Computed values

Calculations on HfI4 adsorbed on a full inhibitor layer of butylphosphonic acid (bound by BuPO3H2 + OH* → PC4H10O3* + H2O; 3.4 per nm²), less one molecule per cell, on OH-terminated amorphous SiO$_2$ (4.1 OH nm⁻²) (1.45 nm² cell) with transition-state theory on ωB97M-V//r²SCAN+rVV10 (remark: not checked against measurements; one patch of a glass that a learned potential made; the slab has a lower form; with estimated vibrations) yield an Arrhenius activation energy of molecular desorption at 250 °C of 2.67 eV, a log10 of the molecular desorption rate constant in s⁻¹ at 150 °C of -13.9, a log10 of the molecular desorption rate constant in s⁻¹ at 250 °C of -7.8 and a log10 of the molecular desorption rate constant in s⁻¹ at 350 °C of -3.7.